Compound; Space group; measured; Functional; Remark; E_form [eV/atom]
BeK2SiTeSe3; No. 1; -; r2SCAN meta-GGA; doubtful: it includes the strain energy of another functional's geometry; -0.94
Ba2AgAu4Sb3; P-4m2; -; r2SCAN meta-GGA; -; -0.66
CdI2-type SiS2; P-3m1; SiS2 (Ibam): formation enthalpy = -250.6 kJ/mol (298 K); r²SCAN+rVV10; doubtful: it includes the strain energy of another functional's geometry; -0.71
Ba2SrTlO; No. 123; -; DFT-LDA; -; -1.56
Li4H16Sb3PC4O12; No. 1; -; optPBE-vdW; doubtful: it includes the strain energy of another functional's geometry; -1.00
KNaBeGeI6; No. 146; -; r2SCAN meta-GGA; -; -1.03
BeZnSn2As4; No. 82; -; PET-MAD-S 1.6 (machine-learned potential); -; -0.26
ScSCl; No. 59; -; optPBE-vdW; -; -2.24